Simulation summary

At the r²SCAN+rVV10 with HSE06 band edges level, a Mg_Ga center in Ga4Sb3As (P-43m) shows a trap level Et − Ev (0/-) of 0.02 eV and a trap depth Ec − Et (0/-) of 0.45 eV.
At the r²SCAN with HSE06 band edges level, Mn on Mg's site in MgO (Fm-3m) shows a trap level Et − Ev (2+/+) of 2.14 eV, a trap depth Ec − Et (2+/+) of 4.40 eV, a trap level Et − Ev (+/0) of 2.96 eV and a trap depth Ec − Et (+/0) of 3.58 eV.
At the HSE level, an I_i center in FeOCl-type TiNI shows a trap level Et − Ev (+/0) of 0.55 eV and a trap depth Ec − Et (+/0) of 0.00 eV.
At the HSE level, a Mg_Li center in Li8Nb2O9 (P-1) (crystallographic site 2i, (x, y, z) = (0.29, 0.63, 0.05)) (remark: further charges may be stable) shows a trap level Et − Ev (+/0) of 4.40 eV and a trap depth Ec − Et (+/0) of 0.54 eV.
According to r²SCAN with HSE06 band edges, a H_i center in BeGeN2 (I-42d) (remark: further charges may be stable) has a trap level Et − Ev (+/-) of 3.30 eV and a trap depth Ec − Et (+/-) of 1.16 eV.
According to DD-RSH-CAM, a Nb_i center in M-YNbO4 has a trap level Et − Ev (0/-) of 5.04 eV and a trap depth Ec − Et (0/-) of 1.35 eV.
According to r²SCAN+rVV10 with HSE06 band edges, a Sb_Se center in Te2Se (P63mc) (remark: further charges may be stable) has a trap level Et − Ev (+/-) of 0.19 eV and a trap depth Ec − Et (+/-) of 0.61 eV.
According to HSE, Mg_Si-Si_N in β-Si3N4 has a trap level Et − Ev (-/2-) of 3.96 eV, a trap depth Ec − Et (-/2-) of 1.82 eV, a trap level Et − Ev (2-/3-) of 4.25 eV and a trap depth Ec − Et (2-/3-) of 1.53 eV.
According to HSE, a F_Se center in Zn4Se3S (P-43m) has a trap level Et − Ev (+/-) of 2.14 eV and a trap depth Ec − Et (+/-) of 0.44 eV.
According to r²SCAN with HSE06 band edges, Mn on Ca's site in CaCN2 (R-3m) has a trap level Et − Ev (2+/+) of 0.48 eV, a trap depth Ec − Et (2+/+) of 4.34 eV, a trap level Et − Ev (+/0) of 1.13 eV and a trap depth Ec − Et (+/0) of 3.68 eV.
At the r²SCAN with HSE06 band edges level, a B_C center in 21R-SiC (Wyckoff position 3a (0, 0, 0.04)) shows a trap level Et − Ev (+/0) of 0.40 eV, a trap depth Ec − Et (+/0) of 2.33 eV, a trap level Et − Ev (0/-) of 1.08 eV and a trap depth Ec − Et (0/-) of 1.66 eV. Experiment gives SiC (4H, P63mc) a defect level above the valence band of 0.35 eV (for B, acceptor, shallow level). Experiment gives SiC (6H, P63mc) a defect level above the valence band of 0.27 eV (for B, acceptor).
At the r²SCAN with HSE06 band edges level, a F_O center in BiO2 (C2/c) (at (0.18, 0.44, 0.66), Wyckoff 8f) (remark: further charges may be stable) shows a trap level Et − Ev (+/-) of 2.10 eV and a trap depth Ec − Et (+/-) of 0.24 eV.
At the r²SCAN level, S_Ge-V_Ge in Ge shows a trap level Et − Ev (0/-) of 0.14 eV and a trap level Et − Ev (-/2-) of 0.34 eV.
According to HSE, a Sn_Bi center in LaBiCu2O2S2 (P4mm) has a trap level Et − Ev (0/-) of 0.02 eV and a trap depth Ec − Et (0/-) of 1.40 eV.
According to HSE, a V_Se center in NaCl-type BaSe (remark: further charges may be stable) has a trap level Et − Ev (2+/+) of 1.59 eV, a trap depth Ec − Et (2+/+) of 1.22 eV, a trap level Et − Ev (+/0) of 2.71 eV and a trap depth Ec − Et (+/0) of 0.10 eV.
At the HSE level, O on Sb's site in CdInSbTe (R3m) shows a trap level Et − Ev (+/0) of 0.81 eV and a trap depth Ec − Et (+/0) of 0.00 eV.
According to r²SCAN, F on S's site next to P on S's site in 2H-MoS2 (P63/mmc) (remark: F_S–P_S(-2) has its parts in two layers; at or just beyond a band edge in HSE06) has a trap level Et − Ev (-/2-) of 1.17 eV.
According to r²SCAN with HSE06 band edges, a V_In center in ZnInPS (R3m) (remark: further charges may be stable) has a trap level Et − Ev (+/-) of 0.85 eV, a trap depth Ec − Et (+/-) of 0.84 eV, a trap level Et − Ev (-/3-) of 1.58 eV and a trap depth Ec − Et (-/3-) of 0.12 eV.
At the DD-RSH-CAM level, a Zr_Y center in Y3CuGeSe7 (P63) shows a trap level Et − Ev (+/0) of 1.76 eV and a trap depth Ec − Et (+/0) of 0.56 eV.
At the HSE level, Sb on Se's site in Rb2Se2 (P-62m) (site 4h at 1/3 2/3 0.2) shows a trap level Et − Ev (+/0) of 0.81 eV, a trap depth Ec − Et (+/0) of 1.07 eV, a trap level Et − Ev (0/-) of 1.71 eV and a trap depth Ec − Et (0/-) of 0.16 eV.
At the HSE level, interstitial O in MgNb2O6 (Pbcn) shows a trap level Et − Ev (+/0) of 1.51 eV, a trap depth Ec − Et (+/0) of 3.80 eV, a trap level Et − Ev (0/2-) of 3.15 eV and a trap depth Ec − Et (0/2-) of 2.16 eV.
According to HSE, Mg_Ga-S_O in β-Ga2O3 (C2/m) (remark: Mg_Ga–S_O(+5) has rearranged away from the named sites; Mg_Ga–S_O(+5) may not be converged) has a trap level Et − Ev (5+/3+) of 1.34 eV and a trap depth Ec − Et (5+/3+) of 2.84 eV.
According to HSE, a Br_Se center in Cu2MoSe4 (P-42m) (remark: further charges may be stable) has a trap level Et − Ev (+/0) of 0.69 eV and a trap depth Ec − Et (+/0) of 0.66 eV.
At the r²SCAN with HSE06 band edges level, a Cl_O center in AlSiO3 (P-31m) shows a trap level Et − Ev (+/0) of 4.45 eV, a trap depth Ec − Et (+/0) of 2.37 eV, a trap level Et − Ev (0/-) of 5.00 eV and a trap depth Ec − Et (0/-) of 1.82 eV.